First-principles data

At the DFT-LDA level, Zn<sub>3</sub>CSe (space group #47) shows a volume of 15.2 Å³/atom.
According to RPBE, Co2VSi (space group Fm-3m) has a magnetic moment per atom of 0.74 μB per atom.
At the DFT (PBE) level, antiperovskite Mn<sub>3</sub>AlC (same cell size and shape as Mn<sub>3</sub>ZnC) shows an average nearest-neighbor distance of 2.095 angstrom and a mean Al-site bond distance (CN = 12) of 2.736 angstrom.
At the AM05 level, intermetallic TaTi<sub>2</sub>Al<sub>6</sub> (space group #21) (at 20 GPa) shows a volume of 14.3 Å³/atom.
At the DFT (PBE) level, lanthanum gallium bismuth oxide (LaGaBi<sub>2</sub>O<sub>6</sub>) (space group #146) shows a Voigt–Reuss–Hill shear modulus of 34.07 GPa, a Hill-averaged Young's modulus of 90.93 GPa, an elastic constant C<sub>11</sub> of 181.3 GPa, an elastic constant C<sub>12</sub> of 113.5 GPa and an elastic constant C<sub>13</sub> of 62.41 GPa.
According to r2SCAN meta-GGA, Pt<sub>3</sub>PdGe<sub>2</sub>Si<sub>2</sub> (space group #6) (+1.6% strain along the [100] axis, no transverse cell relaxation) has a near-Fermi-level density of states (DOS, window half-width ≈ 0.2 eV) of 0.241 states/eV per atom, a strain energy per atom of 2.833 meV atom⁻¹ and a tension-positive uniaxial stress of 3.706 GPa.
According to PBE0@PBE, sodium bismuth zirconium oxide (NaBiZr<sub>2</sub>O<sub>6</sub>) (space group #225) has a calculated E<sub>g</sub> (direct) of 2.940 eV.
At the SevenNet-0 (machine-learned potential) level, potassium lithium tantalum oxide (KLiTa<sub>2</sub>O<sub>6</sub>) (space group #5) (+1% (010) biaxial strain) shows a volume of 14.4 Å³/atom.
At the r2SCAN meta-GGA level, hafnium titanium nitride (HfTi<sub>2</sub>N<sub>3</sub>) (space group #139) shows a near-Fermi-level density of states (DOS, window half-width ≈ 0.2 eV) of 0.358 states/eV per atom.
At the DFT (PBEsol) level, In<sub>3</sub>Al<sub>4</sub>P<sub>3</sub>As<sub>4</sub> (space group #160) (ε_[0001] = -1.6%, uniaxial) shows a lattice parameter a of 4.084 angstrom, a lattice constant c of 68.84 angstrom, a mass per unit volume of 4.233 g/cm^3, an average nearest-neighbor distance of 2.444 angstrom, a distance from phosphorus to the closest atom in its first coordination shell of 2.339 angstrom and a longest P–X distance (X = first-shell neighbor) of 2.537 angstrom.
According to RPBE, Ge<sub>4</sub>WSiO<sub>8</sub> (space group #10) has a calculated energy band gap of 0.00 eV.
According to SCAN, hafnium titanium chromium nitride (HfTiCr<sub>2</sub>N<sub>4</sub>) (space group #10) (remark: doubtful: it includes the strain energy of another functional's geometry) has a formation energy from the elements of -1.46 eV per atom.
According to HSE06@PBE, high-temperature clinoenstatite (MgSiO3) (space group C2/c) has a calculated E<sub>g</sub> (direct) of 6.555 eV. When MgSiO3 (enstatite, Pbca) is measured, the band gap is 8.8 eV (300 K, normal-incidence specular reflectance).
According to PW91, intermetallic RhPt (space group #123) (under biaxial strain of +1.6% in the (110) plane, other dimensions fixed) has a calculated energy band gap of 0.00 eV.
According to DFT (PBEsol), a sheet of BiSbTe3 has an ionization potential (IP) of 5.13 eV.
At the DFT (PBE) level, intermetallic FePtPdNi (space group #47) (+2.4% (100) biaxial strain) shows a magnetic moment per atom of 1.18 μB per atom.
At the DFT-LDA level, MoCrSe6 (space group Pm) (remark: doubtful) shows a near-Fermi-level density of states (DOS, window half-width ≈ 0.2 eV) of 0.272 states/eV per atom.
At the WC level, tantalum titanium carbide (Ta<sub>2</sub>TiC<sub>3</sub>) (space group #71) (-1.5% (010) biaxial strain) shows a calculated energy band gap of 0.00 eV.
At the DFT (PBE) level, intermetallic Ti<sub>4</sub>Rh<sub>5</sub>Ni (space group #123) (remark: doubtful: it includes the strain energy of another functional's geometry) shows a formation energy from the elements of -0.63 eV per atom.
At the DFT (PBE) level, MnP-type nickel monosilicide (-1% (001) biaxial strain) shows a longest Ni–X distance (X = first-shell neighbor) of 2.724 angstrom and a perpendicular strain ε<sub>⊥</sub> along the (001) normal of 1.105 %.
At the PET-MAD-S 1.6+D3(BJ) (machine-learned potential) level, ordered GaP<sub>0.6</sub>Sb<sub>0.4</sub> (space group #160) shows a formation energy from the elements of -0.32 eV per atom.
According to vdW-DF-cx, LaYC<sub>2</sub>I<sub>2</sub> (space group #8) (+1.2% (001) biaxial strain) has a near-Fermi-level density of states (DOS, window half-width ≈ 0.2 eV) of 0.296 states/eV per atom, a strain energy per atom of 1.913 meV atom⁻¹ and a mean in-plane normal stress in the tension-positive convention of 0.978 GPa.
According to PET-MAD-S 1.6 (machine-learned potential), Cd4SSe2Te (space group Pm) (remark: without LO-TO splitting) has an ω<sub>max</sub>(Γ) of 250 1/cm.
At the PBE+D3(BJ) level, ordered MoS<sub>0.25</sub>Se<sub>1.75</sub> (space group #8) (at 2 GPa) shows a calculated energy band gap of 0.58 eV.